First-principles data

orthorhombic Ca2Pt3 in Cmce
functional: DFT-r2SCAN
nearest neighbours (Pt–Pt): 2.63 Å
nearest neighbours (Ca–Pt): 2.99 Å